DFT results

crystal & space group & theory & result \\
\hline
SrPoO3 & Pnma & r2SCAN+rVV10 & ρ 7.32 g/cm3; ΔE vs. competing phases -11 meV atom⁻¹; energy of cohesion 4.61 eV/atom \\
Na2TeO3 & P21/c & an optimally tuned hybrid with spin-orbit coupling & theoretical E$_g$ 5.42 eV \\
Rb$_2$Al$_2$O(BO$_3$)$_2$ & P312, no. 149 & r2SCAN & ρ 3.10 g/cm3; ΔE vs. competing phases -29 meV atom⁻¹; energy of cohesion 5.96 eV/atom \\
Cs$_2$LiBiBr$_6$ & Fm-3m, no. 225 & r2SCAN+rVV10 & ΔH$_f$ -1.56 eV/atom \\